First-principles data

the gas-phase reaction Hf(NMe2)3(NC4H8) → Hf(NMe2)3 + NC4H8, NC4H8: pyrrolidino
functional: a collision-limit estimate on ωB97M-V//PBE0-D3(BJ)
remark: not checked against measurements
log₁₀ of the upper-bound high-pressure-limit rate coefficient in s⁻¹ at 200 °C: -23.8
log₁₀ of the upper-bound high-pressure-limit rate coefficient in s⁻¹ at 300 °C: -16.2
log₁₀ of the upper-bound high-pressure-limit rate coefficient in s⁻¹ at 400 °C: -10.9

gaseous IrF2⁻, triplet, anion of: iridium difluoride
functional: ωB97X-D3(BJ)
zero point energy (ZPE): 0.094 eV